Calculations on the aqueous [IrCl(OH)(H2O)4]⁺ ion (octahedral, S = 0) with ωB97M-V/SMD//B3LYP-D4 with no outer waters yield a net atomic charge of iridium from intrinsic atomic orbitals of 1.25 e, an IAO atomic charge of the chlorine ligand of -0.55 e, a partial charge on the hydroxide ligand from intrinsic atomic orbital analysis of -0.56 e, an average intrinsic atomic orbital (IAO) charge per coordinated water molecule of 0.22 e and a maximum hydrogen IAO charge of 0.448 e. With r2SCAN+rVV10, we obtain for an F atom (in FXe; bonded to Xe) of reacted XeF2 (split into FHOXe (with OH from the slab, with no bond to the surface) and F (on Si)) on hydroxylated α-cristobalite SiO2(101) (single silanols, 4.9 OH/nm²) (adsorbate coverage of 0.61 per nm²) (remark: other products may be lower) a bond length d(F-Xe) of 2.02 Å and a height along the surface normal, measured from the adsorbate-free slab's topmost heavy atom of 4.2 Å. With r2SCAN+rVV10, we obtain for the band of the O-H stretch of hydrogen-bonded OH bonded to Hf (one mode per cell) on amorphous HfO2 with 6.7 OH per nm² (1.2 nm² cell) (remark: one small patch, and a learned potential made the glass) a bond length averaged over the stretching bonds of 0.970 Å, a Cartesian force constant of the bonded pair projected onto the bond axis of 45.8 eV/Å² and a H-bond length d(H···O) of 2.19 Å. Calculations on the reaction PH* → H* + P* on Mo(110) with harmonic transition-state theory on r2SCAN+rVV10//rev-vdW-DF2 (remark: the same calculation in rev-vdW-DF2 missed its lab check on barriers) yield a log₁₀ of the forward rate constant kf (s⁻¹) at 200 °C of 11.3, a log₁₀ of the forward rate constant kf (s⁻¹) at 300 °C of 11.6, a log₁₀ of the forward rate constant kf (s⁻¹) at 400 °C of 11.8 and a log10 kb (s⁻¹ per site, unit coverages) at 300 °C of 4.4. Calculations on atomic O adsorbed on fluorinated hexagonal La2O3(0001), with 15.0 F per nm² (0.83 adsorbates per nm²) with rev-vdW-DF2//r2SCAN+rVV10 (remark: not checked against measurements; the clean slab may have lower forms; one of several forms of this termination; the surface is metastable, as it has a lower form; a bond of the surface opens) yield an energy of adsorption, negative when adsorption is favorable of -3.16 eV and an adsorption energy with respect to 1/2 O2(g) of -0.08 eV. Calculations on the gas-phase ion-pair formation e⁻ + ZnMeI → ZnI⁻ + CH3⁺ + e⁻ with CCSD(T)//ωB97X-D3(BJ) (remark: not checked against measurements) yield a thermodynamic threshold energy at 0 K of 10.63 eV. With rev-vdW-DF2, we obtain for Ag_Rh in RhAl(110) (Al/Rh-terminated, site depth 2.3 Å) a vertical position of Ag above the clean surface's outermost atoms of -2.17 Å, a shift of Ag from its lattice site of 0.08 Å, a d_min(Ag–Al) of 2.65 Å, a d_min(Ag–Rh) of 2.89 Å, a Bader charge on Ag of -0.84 e and a max. host atom displacement of 0.22 Å. With RPBE//rev-vdW-DF2, we obtain for the reaction CH3CH(CH3)CH2CH(CH3)CH3* → CH3CH(CH3)CH2C(CH3)CH3* + H* on Ru(0001) (remark: the reactant is unbound in this method, so this means little) a reaction barrier measured from the adsorbed reactant of 1.28 eV. With ωB97M-V without VV10//ωB97X-D3(BJ), we obtain for gaseous OCH3 (name: methoxy radical) (remark: not checked against measurements) an average static electronic dipole polarizability of 3.03 Å3. With HSE06 (relaxed in HSE06), we obtain for molecular O2 at an interstitial site in a-InGaZnO4 with a reduced density of 5.24 g/cm³ (site bordering a void, geometry at charge 0: spin-triplet O2, both O atoms without metal bonds) (remark: a learned potential made the glass; not checked against measurements, and a related check on crystals missed; one site in one model) a trap depth Ec − Et (2-/0) of 0.14 eV, a trap depth Ec − Et (-/0) of 0.07 eV and a trap depth Ec − Et (2-/-) of 0.21 eV. With r2SCAN+rVV10, we obtain for Pd single atom on freestanding 1H-MoS2 (monolayer) with a 21.8° tilt grain boundary of 5-7 dislocation cores and S-S bonds (remark: this method missed its lab check) a −ΔE_ads at the most stable site, relative to the free atom of 4.26 eV, a transition-state energy for penetration relative to the free atom of -3.03 eV, an energy of the Pd atom at its global minimum site, bulk Pd as reference of 0.17 eV, an energy at the through-sheet saddle point with respect to bulk palladium of 1.41 eV, a relative energy of the deepest site (zero: adatom on pristine sheet) of -1.61 eV and an energy of the penetration transition state referenced to the adatom on the pristine sheet of -0.38 eV. With r2SCAN+rVV10, we obtain for the reaction Si-O + HCl → Si-Cl + H-O of one molecule with one Si-O bond in Si2N2O with an amorphous structure (site-averaged over 3 representative bonds) (remark: this method missed its lab check on reaction energies; a learned potential made the glass; many such bonds gave no path; at some sites the attacked bond doesn't fully break) an energy of reaction from the separated gas molecule and glass, negative when energetically favored of 1.42 eV. Calculations on gaseous Hf(NHMe)(OMe)3 (name: trimethoxo(methylamido)hafnium) with binary-encounter-Bethe (BEB) theory on Hartree-Fock orbitals with an ωB97M-V threshold (remark: not checked against measurements; Hartree-Fock's electronic state may differ from DFT's) yield a total cross section for ionization by electron impact at 10 eV of 0.325 Å², a total cross section for ionization by electron impact at 12 eV of 0.771 Å², a total cross section for ionization by electron impact at 15 eV of 2.56 Å², a total cross section for ionization by electron impact at 20 eV of 6.79 Å², a total cross section for ionization by electron impact at 30 eV of 13.7 Å² and a total cross section for ionization by electron impact at 50 eV of 19.9 Å². With DFT (r2SCAN), we obtain for O interstitial in amorphous In-Ga-Zn-O (In:Ga:Zn = 3:2:1) (charge 0, as a peroxide ion, with O bonded to Ga at 1.93 Å, In at 2.28 Å, and O bonded to In at 2.25 Å) (remark: a learned potential made the glass) an interatomic distance in the O–O bond of 1.474 Å, a largest harmonic vibrational wavenumber with only the defect atoms free to move of 872 cm⁻¹ and an average Bader charge of those O atoms of -0.71 e. With transition-state theory on RPBE//r2SCAN+rVV10, we obtain for the etch step (*Si)(*SiF)SiF2 + HF(g) → (*SiF)SiF3 + *SiH (HF breaking the Si-Si back bond; once the site has reacted with 1 F2) on Si(110) with a single fluorine atom chemisorbed on each first-layer silicon atom (in-plane cell area of 1.25 nm²) (remark: r2SCAN+rVV10 missed its lab check on barriers) a log₁₀[r(1 Torr, 25 °C)/s⁻¹] for reaction from the gas phase (r per free site) of -22.0, a log₁₀[r(1 Torr, 250 °C)/s⁻¹] for reaction from the gas phase (r per free site) of -11.5 and a log₁₀[r(1 Torr, 600 °C)/s⁻¹] for reaction from the gas phase (r per free site) of -5.9. With DFT (LDA), we obtain for polar orthorhombic (Pca21) ZrO2 with Sn on 6.25% of the cation sites (stress-free, one quasi-random Zr30Sn2O64 cell, single domain, axis 1 the long one and 3 along the polarization as counted from fluorite) (remark: not checked against measurements) an elastic constant C44 of 86 GPa, an elastic constant C55 of 88 GPa and an elastic constant C66 of 128 GPa.